DFT results

Q: What does r2SCAN+rVV10 give for a free-standing (10-10) film of 6 cation layers cut from wurtzite (P63mc) ZnO (2×1 cell, bare, doped with 1 In for Zn and 1 N for O per 34 Å² cell, dopants in the outermost cation layer) (remark: not checked against measurements)?
A: The mean effective coordination number of In is 3.9, the mean bond length of In is 2.067 Å, the mean Bader charge of In is 1.74 e, the mean number of cations bound to N is 4, the mean bond length of N is 1.950 Å and the mean Bader charge of N is -1.50 e.